DFT results

DFT-r2SCAN run on NiCu (P-6m2) finished: basal-plane ρλ = 5.692 10⁻¹⁶ Ω m², ρ0λ along c = 10.28 10⁻¹⁶ Ω m²
DFT-PBEsol run on YZrGe (P4/nmm) finished: basal-plane ρλ = 13.63 10⁻¹⁶ Ω m², ρ0λ along c = 27.98 10⁻¹⁶ Ω m², Poisson's ratio (Voigt–Reuss–Hill average) = 0.279, longitudinal wave velocity of the polycrystalline aggregate = 4.893 km s⁻¹, polycrystalline shear wave velocity = 2.709 km s⁻¹, Debye temperature from elastic wave velocities = 318.8 K
DFT-r2SCAN run on MgY2Sc (P4/mmm) finished: basal-plane ρλ = 13.55 10⁻¹⁶ Ω m², ρ0λ along c = 22.59 10⁻¹⁶ Ω m²
DFT-r2SCAN run on TaAu3 (P-6m2) finished: basal-plane ρλ = 10.42 10⁻¹⁶ Ω m², ρ0λ along c = 14.00 10⁻¹⁶ Ω m²
DFT-PBEsol run on BaLaPd2Sb2 (P-3m1) finished: basal-plane ρλ = 20.40 10⁻¹⁶ Ω m², ρ0λ along c = 883.7 10⁻¹⁶ Ω m², Poisson's ratio (Voigt–Reuss–Hill average) = 0.339, longitudinal wave velocity of the polycrystalline aggregate = 3.711 km s⁻¹, polycrystalline shear wave velocity = 1.831 km s⁻¹, Debye temperature from elastic wave velocities = 204.3 K
DFT-r2SCAN run on ZrGaSi (P-6m2) finished: basal-plane ρλ = 8.678 10⁻¹⁶ Ω m², ρ0λ along c = 7.255 10⁻¹⁶ Ω m²
DFT-r2SCAN run on WRu2Si (P4/mmm) finished: basal-plane ρλ = 6.820 10⁻¹⁶ Ω m², ρ0λ along c = 19.20 10⁻¹⁶ Ω m²
DFT-r2SCAN run on Ba2AgSi (R3m) finished: basal-plane ρλ = 32.95 10⁻¹⁶ Ω m², ρ0λ along c = 194.2 10⁻¹⁶ Ω m²
DFT-r2SCAN run on Au2GeSb (R3m) finished: basal-plane ρλ = 10.42 10⁻¹⁶ Ω m², ρ0λ along c = 9.647 10⁻¹⁶ Ω m²
DFT-PBEsol run on Hf2TaCN (R3m) finished: basal-plane ρλ = 30.39 10⁻¹⁶ Ω m², ρ0λ along c = 19.55 10⁻¹⁶ Ω m², Poisson's ratio (Voigt–Reuss–Hill average) = 0.241, longitudinal wave velocity of the polycrystalline aggregate = 5.580 km s⁻¹, polycrystalline shear wave velocity = 3.258 km s⁻¹, Debye temperature from elastic wave velocities = 453.3 K
DFT-PBEsol run on YRu2Ga3 (P6/mmm) finished: basal-plane ρλ = 13.53 10⁻¹⁶ Ω m², ρ0λ along c = 9.377 10⁻¹⁶ Ω m², Poisson's ratio (Voigt–Reuss–Hill average) = 0.321, longitudinal wave velocity of the polycrystalline aggregate = 5.174 km s⁻¹, polycrystalline shear wave velocity = 2.655 km s⁻¹, Debye temperature from elastic wave velocities = 346.6 K
DFT-PBEsol run on YPt3P (I4mm) finished: basal-plane ρλ = 16.39 10⁻¹⁶ Ω m², ρ0λ along c = 20.82 10⁻¹⁶ Ω m², Poisson's ratio (Voigt–Reuss–Hill average) = 0.336, longitudinal wave velocity of the polycrystalline aggregate = 4.546 km s⁻¹, polycrystalline shear wave velocity = 2.259 km s⁻¹, Debye temperature from elastic wave velocities = 293.5 K
DFT-PBEsol run on YAgCuSi2 (I-4m2) finished: basal-plane ρλ = 19.78 10⁻¹⁶ Ω m², ρ0λ along c = 20.38 10⁻¹⁶ Ω m², Poisson's ratio (Voigt–Reuss–Hill average) = 0.261, longitudinal wave velocity of the polycrystalline aggregate = 5.770 km s⁻¹, polycrystalline shear wave velocity = 3.281 km s⁻¹, Debye temperature from elastic wave velocities = 425.7 K
DFT-r2SCAN run on V2CuC (R3m) finished: basal-plane ρλ = 8.262 10⁻¹⁶ Ω m², ρ0λ along c = 9.309 10⁻¹⁶ Ω m²
DFT-PBEsol run on Nb, -2% biaxial strain in the (001) plane finished: basal-plane ρλ = 3.716 10⁻¹⁶ Ω m², ρ0λ along c = 3.863 10⁻¹⁶ Ω m², ΔE vs. the undeformed cell = 12.19 meV per atom, half-trace of the in-plane stress tensor (compression negative) = -5.811 GPa
PBEsol+D3(BJ) run on In (I4/mmm), +1% uniaxial strain along [001] finished: basal-plane ρλ = 7.186 10⁻¹⁶ Ω m², ρ0λ along c = 6.525 10⁻¹⁶ Ω m²